At the DFT-r2SCAN level, the point defect Pd_Ge in Ge (electrically neutral) (remark: rough, as its electronic state depends on the k-points; rough, as an atom is too loosely held to be harmonic; rough, as its distortion may be an artifact of one k-point) shows an on-site force constant of Pd (softest direction) of 9.2 eV/Å², an on-site force constant of Pd (intermediate direction) of 9.6 eV/Å² and an on-site force constant of Pd (stiffest direction) of 14.2 eV/Å².

At the DFT-PBEsol level, the point defect Pd_In in bixbyite In₂O₃ (S₆ site of the In sublattice, net charge +1) shows an on-site force constant of Pd (softest direction) of 28.9 eV/Å², an on-site force constant of Pd (intermediate direction) of 35.4 eV/Å² and an on-site force constant of Pd (stiffest direction) of 35.4 eV/Å².

According to DFT-PBEsol, the point defect Pd_Al in AlN (charge-neutral, N↑ − N↓ = 3) has an on-site force constant of Pd (softest direction) of 10.5 eV/Å², an on-site force constant of Pd (intermediate direction) of 11.1 eV/Å² and an on-site force constant of Pd (stiffest direction) of 11.1 eV/Å².